DFT results

Compound	Symmetry	Case	Functional	Remark	Result
bare MgO(100)	-	O atom (bonded to C; O-C 1.15 Å) of intact adsorbed Mo(CO)6, coverage 0.71 per nm²	HSE06 ΔSCF on r²SCAN+rVV10 geometries	its lab check passed, but had no case like this; a bond of the surface opens	O 1s BE (vs. E_vac of the adsorbate-free surface, one-point calibration to experiment) 537.30 eV; O 1s core-level shift with respect to the substrate line 3.60 eV
reaction Ru(EtCp)(dmpd)(g) + 15 O2(g) → Ru(s) + 14 CO2(g) + 8 H2(g) + 2 H2O(g)	-	dmpd: 2,4-dimethylpentadienyl	optB88-vdW//rev-vdW-DF2	this method missed its lab check, putting depositions too far uphill	reaction energy from total electronic energies -59.43 eV; ΔG_rxn (200 °C, each gas at 1 bar) -64.89 eV; ΔG_rxn (300 °C, each gas at 1 bar) -65.80 eV; ΔG_rxn (400 °C, each gas at 1 bar) -66.75 eV
bare TiN(100)	-	N atom (bonded to 2 H and C, and to Ti of the surface) of intact adsorbed MeNH2, coverage 0.86 per nm²	r²SCAN ΔSCF on r²SCAN+rVV10 geometries	not checked against measurements	core-level N 1s binding-energy shift (relative to N bonded to 2 H and C in gaseous MeNH2, after adding the adsorbate-free surface's work function) -1.47 eV; initial-state part of the N 1s shift (relative to N bonded to 2 H and C in gaseous MeNH2, after adding the adsorbate-free surface's work function) 1.57 eV; final-state (screening) part of the N 1s shift (relative to N bonded to 2 H and C in gaseous MeNH2, after adding the adsorbate-free surface's work function) -3.04 eV
near-interface Si dangling bond with three Si back-bonds at Al2O3/Si(001)	-	0.5 Å into the Si from interface 2, the lower (001) face of Si against Al2O3, total charge 0, reaction: Si-F + H2O → Si-OH + HF	HSE06	one path at one site in one model; an end point may not be fully relaxed; the path dips below its end; not checked against measurements	reaction energy, ΔE 0.43 eV
clean Ge(001)-(2×1) surface	-	band of the antisymmetric Si-Cl stretch of Cl bonded to Si (mixed with the bend of GeH bonded to three Ge; 2 modes per cell) at the reacting site after the step SiH2Cl2(g) → SiHCl2* + H* (at the two atoms of one dimer (bare Ge and bare Ge)), computational cell 2.6 nm² in area	rev-vdW-DF2	the product may have lower forms	average length of the stretching bonds 2.076 Å
pristine monoclinic ZrO2(001)	-	etch step CCl4(g) → CCl3 (near the surface, with no covalent bond to it) + Cl (on 2 Zr), where the CCl3 is held as a cation (CCl4 breaking its C-Cl bond), periodic surface cell, 1.07 nm² in area	r²SCAN+rVV10	the saddle may be that of another motion; the surface is metastable, as it has a lower form	Cl-C separation at the saddle point (bond broken in the reaction) 3.07 Å; lower bound for the TS imaginary mode (magnitude) 46 cm^-1
clean (110) face of GeO2 in the tetragonal rutile structure	-	etch step *GeBr2 + HBr(g) → *GeBr2-Br + H (on 1 O) (HBr splitting its H-Br bond; once the site has reacted with 2 HBr), simulation box with 1.07 nm² in-plane area	HSE06-D3(BJ)//r²SCAN+rVV10	not checked against measurements; other bonds change too; sensitive to the slab's thickness; the product isn't quite the equation's	reaction energy from separated reactants to product 0.15 eV
4H-SiC	P63mc	Si on C's site next to vanadium (V, which isn't a vacancy) on Si's site, 4H polytype, charge -1, C3v symmetry	HSE06 at r²SCAN's lattice	-	average Si–Si bond length over 3 bonds to the defect Si 2.174 Å
wet-etch step in which aqueous OH⁻ breaks the Si-H bond of the silicon model cluster Si(SiH3)2(OH)-H	-	with 3 extra explicit water molecules and 1 M etchant, via an associative route other than the lowest route identified	LC-ωPBE-D3(BJ)/SMD//B3LYP-D4	this method missed its lab check; rough, as a constrained structure stands in for a saddle	effective activation Gibbs energy at 25 °C (maximum rise above the lowest preceding minimum, reactants included) 54.7 kJ/mol
Si occupying Mo sites at the coincidence-lattice interface of tetragonal MoSi2(110) against Ta-terminated TaN(0001) (WC structure)	-	single antisite per 0.71 nm², domain-matched 4:9 in surface cells, rotated 0.1°, residual strain of 2.8% and 2.5% in the TaN	PBEsol	not checked against measurements; an idealized interface, with no sites tried inside the TaN	impurity segregation energy at the most favourable site with respect to a substitutional lattice site in bulk MoSi2 (negative = exothermic) -3.47 eV
Si0.5Ge0.5(100)-(2×1) fully H-terminated on the dimers, with 6.5 Cl per nm² on former H sites	-	recoil ejection of GeCl from the surface, entire GeCl fragment knocked perpendicularly away from the surface, initially held by 3 Ge–Si bonds with its Ge atom 2.09 Å lower than the highest atom, lateral cell area 1.22 nm², 0 K	r2SCAN	Bader's method divides the host's own bonds unreliably	q_Bader of the kicked Ge (before the kick) 0.21 e; average QTAIM charge of the Si atoms directly bonded to it before the impulse 0.48 e
LaF3(0001) surface	-	ligand transfer F* + AlCl(CH3)2 → Cl* + AlF(CH3)2, which hands Cl to a top La atom (originally bonded to 9 F; already with 2 Cl in place of as many F), periodic surface cell, 1.33 nm² in area	HSE06-D3(BJ)//r²SCAN+rVV10	r2SCAN+rVV10 missed its lab check on barriers; a higher saddle may lie on the way; a lower path may exist; a more strongly bound state lies off this path; the saddle may be that of another motion	effective activation energy E_a,eff (largest uphill climb from any state to a later one, desorption included) 2.01 eV